DFT results

| compound | space group | functional | remark | energy of mixing from MnGa12 and MnZn12 in the Im-3 structure [meV/atom] |
|---|---|---|---|---|
| MnZn₁₁Ga | Cm | MACE-MPA-0 (machine-learned potential) | doubtful: the cell and its end members may not have kept one structure | -4.817 |